{"compound": "Ca2Na7Pd", "space_group": "No. 123", "system": "(101)-oriented surface", "method": "DFT-r2SCAN", "electron work function [eV]": 2.70}